Crystal & Case & Theory & Remark & Result \\
\hline
amorphous In-Ga-Zn oxide (In:Ga:Zn = 2:1:3) & O atom (bonded to 4 Zn; 3.35 Å from the defect) at interstitial H (charge +1; as a hydroxyl; nearest metals Ga at 2.4 Å, In at 2.5 Å, Zn at 2.6 Å, Zn at 2.7 Å and In at 3.2 Å) & r2SCAN meta-GGA & not checked against measurements; a learned potential made the glass; includes a lasting rearrangement of the glass; without the cell's charged background, about 0.2 eV higher per unit of positive charge; with the core hole its sign may differ & initial-state contribution to the O 1s binding energy shift from the average over O atoms in the defect-free film -0.07 eV; initial-state O 1s core-level binding energy shift relative to the same atom in the defect-free structure 0.24 eV \\
OH-terminated amorphous HfO2 (6.7 OH nm⁻²) & band of the O-H stretch of OH bonded to two Hf (2 modes per cell) at the reacting site before the step O-H* + MoO2Cl2 → O-MoO2Cl* + HCl, 1.2 nm² cell & DFT (PBEsol) & such values missed their lab check in r2SCAN+rVV10; one small patch, and a learned potential made the glass & intensity-weighted band center in the harmonic approximation 3697 1/cm \\